Computed values

Ba₂SrTi₃O₉ (Cmmm, orthorhombic), +1.6% uniaxial strain parallel to [100]
functional: DFT-r2SCAN
directional harmonic mean hole mass ⟨1/mh*⟩⁻¹: 1.243 m₀
strain-induced change in total energy: 2.758 meV per atom
uniaxial stress (tension positive): 4.642 GPa

YScAlN₃ (Imm2, orthorhombic)
functional: AM05
directional harmonic mean hole mass ⟨1/mh*⟩⁻¹: 0.377 m₀